Task: estimate the DFT-r2SCAN result for Ni₅IrIn₃Sn₃ (space group Pmm2).
Answer: net spin moment 0.00 μB per atom